DFT results

Within PBEsol, the neutral vanadium vacancy (Vac_V) in VPd5Au2 [I4/mmm, tetragonal] (32-atom cell) (remark: doubtful: it relaxed to a cell whose proportions differ from the given one's by over 8%) is found to have a density of states within about 0.4 eV of the Fermi level of 0.880 states/eV per atom.
Nb2Pt3S8Se2 [P-3m1, trigonal] was studied in rMS-RPBEl, where its density of states within about 0.4 eV of the Fermi level equals 0.336 states/eV per atom.
Within LDA, MgAg2AsS4 [I-4, tetragonal] is found to have a density of states within about 0.4 eV of the Fermi level of 0.306 states/eV per atom.
Within vdW-DF3-opt1, PtNb2S4Se2 [C2/m] is found to have a density of states within about 0.4 eV of the Fermi level of 0.178 states/eV per atom.
P substituting for C (6-fold site) in Al8C3N4 [R-3m] (1 in 9) was studied in HISS, where its density of states within about 0.4 eV of the Fermi level equals 0.093 states/eV per atom.
Mo substituting for Pd (MoPd) in B2 PdCu (1 in 16) was studied in vdW-DF-C09, where its density of states within about 0.4 eV of the Fermi level equals 0.657 states/eV per atom.
Within r2SCAN, Pd5PbSb [P4/mmm, tetragonal] is found to have a density of states within about 0.4 eV of the Fermi level of 0.396 states/eV per atom.
Sn substituting for Al (site 2 of 8) in Zr3NbAl12 [P4mm] (1 in 24) was studied in r2SCAN, where its density of states within about 0.4 eV of the Fermi level equals 0.308 states/eV per atom.